First-principles data

formula  symmetry  system  method  remark  result
ruthenium oxide  P4$_2$/mnm  sulfur trapped by the oxygen vacancy, S next to 3 Ru and 1 O, including the vacancy's formation, S taken from S2 gas, removed O referred to the pure element  PBEsol on rescaled r²SCAN geometries  not checked against measurements; run without spin, though r2SCAN would give the crystal moments  dissolution energy neglecting zero-point vibrations 2.07 eV; zero-point-corrected dissolution energy (zero-point term from r²SCAN) 2.13 eV
an extra Y atom in amorphous AlN  -  charge +3, Fermi level at mid-gap, mean over cells' lowest sites  HSE06 on r²SCAN geometries  not checked against measurements; a learned potential made the glass  solution energy relative to a free Y atom -4.42 eV
niobium(III) nitride  P$\bar{6}$m2  Ni atom occupying a Nb lattice site (Ni$_{\mathrm{Nb}}$)  r2SCAN  not checked against measurements  defect formation energy of dissolved Ni, chemical potentials fixed by bulk Ni and bulk Nb 3.68 eV
zirconium  P6$_3$/mmc  vanadium at a substitutional site  RPBE on r²SCAN geometries  not checked against measurements  dissolution energy of V, referenced to bulk V 0.91 eV
an extra Ni atom in organosilicate glass (SiCOH) with one methyl group to three Si  -  charge -1, Fermi level at mid-gap, mean over cells' lowest sites  DD-PBE0 on r²SCAN geometries  not checked against measurements; the glass is a bond-switching model  solution energy relative to a free Ni atom 2.37 eV
RuTi  Pm$\bar{3}$m  N interstitial (N$_{\mathrm{i}}$), most stable site, N next to 2 Ru and 4 Ti, N taken from N2 gas  r2SCAN  not checked against measurements  dissolution energy neglecting zero-point vibrations -0.21 eV; solution energy E$_{sol}$ including zero-point energy -0.19 eV
trinickel silicide  Pm$\bar{3}$m  Al interstitial (Al$_{\mathrm{i}}$)  optB86b-vdW on r²SCAN geometries  not checked against measurements; a lower, disordered structure isn't counted; it pushes an atom of Ni off its site  dissolution energy of Al, referenced to bulk Al 2.64 eV
VN  P-6m2  interstitial F, most stable site, F next to 3 V and 6 N, F taken from HF with release of H2  PBEsol on rescaled r²SCAN geometries  not checked against measurements  dissolution energy neglecting zero-point vibrations 5.19 eV; zero-point-corrected dissolution energy (zero-point term from r²SCAN) 5.20 eV
dinickel silicide  Pnma  P interstitial (P$_{\mathrm{i}}$), most stable site, P takes a site of Si and pushes that atom out, P next to 9 Ni, host Ni/Si displaced off the lattice sites, P taken from P2 gas  r2SCAN  not checked against measurements; the lowest interstitial has a host atom off its site, which may take a high barrier to reach; in the undisturbed crystal it would dissolve less, bind to vacancies more strongly and perhaps move faster  dissolution energy neglecting zero-point vibrations 2.34 eV; solution energy E$_{sol}$ including zero-point energy 2.38 eV
Co_i in amorphous Si$_4$O$_5$N$_2$  -  charge +1, Fermi level at mid-gap, mean over cells' lowest sites  PBEsol on r²SCAN geometries  not checked against measurements; a learned potential made the glass  heat of solution relative to bulk Co 2.70 eV; solution energy relative to a free Co atom -3.12 eV
rhodium monosilicide  Pnma  Os atom occupying a Si lattice site (Os$_{\mathrm{Si}}$)  r2SCAN  not checked against measurements  defect formation energy of dissolved Os, chemical potentials fixed by bulk Os and bulk Si 4.46 eV
Mo_i in amorphous La$_2$Si$_2$O$_7$  -  charge 0, mean over cells' lowest sites  PBEsol on r²SCAN geometries  not checked against measurements; a learned potential made the glass  heat of solution relative to bulk Mo 4.51 eV; solution energy relative to a free Mo atom -2.60 eV
an extra Al atom in amorphous GeSe2  -  charge +1, Fermi level at mid-gap, mean over cells' lowest sites  HSE06 on r²SCAN geometries  not checked against measurements; a learned potential made the glass; the guest binds to a flaw of the glass in some cells  solution energy relative to a free Al atom -5.11 eV
a-As$_2$Se$_3$  -  one Ar atom, at one cell's lowest site, centred 2.85 Å from the nearest atom of the undisturbed glass, closest contact Ar to As 3.40 Å  rev-vdW-DF2 on r²SCAN+rVV10 geometries  not checked against measurements; a learned potential made the glass  dissolution energy (referenced to the free gas, negative if favorable) -0.03 eV
wolfram  Pm$\bar{3}$n  one sulfur atom captured by a single vacancy, the lowest of the inequivalent W sites, S next to 8 W, including the vacancy's formation, S taken from S2 gas  RPBE on rescaled r²SCAN geometries  not checked against measurements  dissolution energy neglecting zero-point vibrations 1.67 eV; zero-point-corrected dissolution energy (zero-point term from r²SCAN) 1.70 eV
interstitial Ge solute atom in amorphous Si:H with c_H = 10 at.%  -  charge 0, mean over cells' lowest sites  r²SCAN+rVV10 on r²SCAN geometries  not checked against measurements; a learned potential made the glass  heat of solution relative to bulk Ge -0.40 eV; solution energy relative to a free Ge atom -4.46 eV
RuSi  Pm-3m  Au on Ru's site, rich limits set by the pure elements or spontaneous vacancies, ignoring other compounds  RPBE on r²SCAN geometries  not checked against measurements; may not be converged with the cell's size  Au impurity formation energy in the Ru-rich limit, referenced to bulk Au 2.76 eV; Au impurity formation energy in the Si-rich limit, referenced to bulk Au 2.29 eV
TiAlN$_2$  I4$_1$/amd  P interstitial (P$_{\mathrm{i}}$), most stable site, P taken from PH3 with release of H2  r²SCAN+rVV10 on rescaled r²SCAN geometries  not checked against measurements; the small cell strains the interstitial, raising its energy  dissolution energy neglecting zero-point vibrations 7.57 eV; zero-point-corrected dissolution energy (zero-point term from r²SCAN) 7.41 eV
V2AlC  P63/mmc  Ga on C's site  PBEsol on r²SCAN geometries  not checked against measurements  solution energy of Ga relative to bulk Ga and diamond 5.36 eV
Ta_i in amorphous Si$_3$N$_4$  -  charge 0, mean over cells' lowest sites  DD-PBE0 on r²SCAN geometries  not checked against measurements; a learned potential made the glass; the guest binds to a flaw of the glass in some cells; charge or spin leaves the guest in some cells  solution energy relative to a free Ta atom -6.07 eV
IrAl  Pm-3m  Os on Ir's site  r2SCAN  not checked against measurements; the ideal crystal is unstable in this method  defect formation energy of dissolved Os, chemical potentials fixed by bulk Os and bulk Ir 0.36 eV
extra Mo atom in borophosphosilicate glass with 3 B and 2 P per 14 Si  -  charge +3, Fermi level at mid-gap, mean over cells' lowest sites  DD-PBE0 on r²SCAN geometries  not checked against measurements; the glass is a bond-switching model  solution energy relative to a free Mo atom -0.39 eV
TiSi2  Cmcm  Sb on Ti's site, rich limits set by the pure elements or spontaneous vacancies, ignoring other compounds  RPBE on r²SCAN geometries  not checked against measurements  Sb impurity formation energy in the Ti-rich limit, referenced to bulk Sb 5.75 eV; Sb impurity formation energy in the Si-rich limit, referenced to bulk Sb 4.38 eV
PtAl2  Fm-3m  Cr on Al's site, rich limits set by the pure elements or spontaneous vacancies, ignoring other compounds  RPBE on r²SCAN geometries  not checked against measurements  Cr impurity formation energy in the Pt-rich limit, referenced to bulk Cr 0.32 eV; Cr impurity formation energy in the Al-rich limit, referenced to bulk Cr 1.63 eV